Calculated properties

r2SCAN+rVV10 gives a film of bcc niobium(110) on cubic indium oxide (110) (remark: this method failed a lab check: work of separation) a work of separation of 3.63 J/m².
r2SCAN+rVV10 gives a film of fcc silver(111) on α-BiTaO4(010) a shortest distance across of 2.95 Å and an interface dipole of 0.968 eV.
HSE06 + spin-orbit coupling predicts that the zinc oxide/Mg0.3125Cd0.25Zn0.4375O heterojunction on ZnO(10−10) (remark: this method failed a lab check: barrier for holes) has a hole barrier from the first layer into the second of 0.192 eV.
r²SCAN gives AlNi on amorphous ZrO2 (remark: a learned potential made the glass; this method failed a lab check: effective work function on HfO₂) an effective work function of 3.89 eV.
r2SCAN+rVV10 gives I4/mmm WSi2(001) on Fm-3m ThSe(100) a work of separation of 2.26 J/m², a shortest distance across of 2.79 Å and a contact potential of 1.93 eV.
r2SCAN+rVV10 predicts that a film of cubic LaPd3(110) on γ-Sr2GeSe4(010) (remark: this method failed a lab check: work of separation) has a work of separation of 1.37 J/m².
r2SCAN+rVV10 with HSE06 band edges predicts that half-Heusler yttrium platinum antimonide (110) contacted by hexagonal magnesium(0001) (remark: this method failed a lab check: a barrier's change between two metals on one substrate) has an electron barrier of 0.620 eV and a hole barrier of 0.0225 eV.
HSE gives Hf3SnO8 (P-1) a calculated band gap of 5.05 eV.
r2SCAN+rVV10 with HSE06 band edges predicts that titanium dioxide (110) [P4_2/mnm] on tetragonal praseodymium oxytelluride (101) (remark: 4f levels left out) has a valence offset (film less substrate) of -3.00 eV and a conduction offset (film less substrate) of -1.88 eV.
r2SCAN+rVV10 with HSE06 band edges predicts that hexagonal cadmium sulfide (10-10) contacted by orthorhombic platinum silicide (011) (remark: this method failed a lab check: a barrier's change between two metals on one substrate) has an electron barrier of -0.168 eV and a hole barrier of 2.36 eV.
r2SCAN+rVV10 predicts that a film of fcc platinum(110) on β-Ag2MoO4(110) (remark: this method failed a lab check: work of separation) has a work of separation of 1.87 J/m².
r2SCAN+rVV10 gives nickel(111)/beryllium aluminate (100) a spacing of 1.88 Å.
r2SCAN+rVV10 gives a film of B2 ErMg(111) on tetragonal tungsten disilicide (110) a work of separation of 2.82 J/m², a shortest distance across of 2.49 Å and a contact potential of -1.52 eV.
r2SCAN+rVV10 gives MgZn2S3 (Cmc21) a formation energy of -1.19 eV/atom.
r2SCAN with hybrid band edges gives the Hf0.6Nb0.4O2.2/4H-SiC interface (remark: a learned potential made the glass) a hole barrier of 2.23 eV.
r2SCAN+rVV10 with HSE06 band edges gives cubic indium arsenide (100) on orthorhombic YCuS2(100) a valence offset (film less substrate) of 1.06 eV and a conduction offset (film less substrate) of -1.30 eV.
r2SCAN+rVV10 gives P42/mnm MoO2(101) on Pbcm CaNb2O4(010) a shortest distance across of 2.37 Å and an interface dipole of 1.49 eV.
r2SCAN+rVV10 predicts that a film of cubic magnesium stannide (110) on tetragonal copper indium diselenide (110) has a work of separation of 0.874 J/m², a shortest distance across of 2.58 Å and an interface dipole of -0.899 eV.
r2SCAN+rVV10 predicts that CuZn(110) on Y2O3(110) (bixbyite structure) (remark: this method failed a lab check: a work of adhesion's change between two substrates) has a work of separation of 1.07 J/m², a work of adhesion (at most twice the metal's surface energy) of 1.07 J/m² and a contact angle of 110 degrees.
r²SCAN gives Zr3GeN (Cmcm) a density of 7.09 g/cm³, an energy above competing phases of -38 meV/atom, a cohesive energy of 6.45 eV/atom and a states at Fermi level of 0.44 per eV per atom.
r2SCAN+rVV10 predicts that the 1L germanium monosulfide/Ta2Se interface has a unrelaxed work of separation of 0.344 J/m², a spacing of 3.17 Å, a work function of the contact of 3.81 eV and a change of vacuum level on adding the sheet of 0.177 eV.
r2SCAN+rVV10 with HSE06 band edges gives P63/mmc C(0001) on C2/c Ta2O5(100) (remark: this method failed a lab check: a barrier's change between two metals on one substrate) an electron barrier of 0.385 eV and a hole barrier of 4.30 eV.
r2SCAN+rVV10 predicts that a film of fcc aluminum(100) on half-Heusler TaRuSb(100) has a shortest distance across of 2.53 Å and an interface dipole of 0.454 eV.
r2SCAN+rVV10 gives a film of hexagonal beryllium(10-10) on monoclinic lanthanum vanadate (001) (remark: this method failed a lab check: work of separation) a work of separation of 1.36 J/m².